Calculated properties

Formula	Symmetry	Method	Calculated least direct gap [eV]	Calculated band gap with spin-orbit coupling [eV]
K3NaZn2Ge2	Pm	HSE06	0.99	0.56